Computed values

Ba3Sr4Hf6V2As2O17 [#139] by r2SCAN => volume 15 Å^3/atom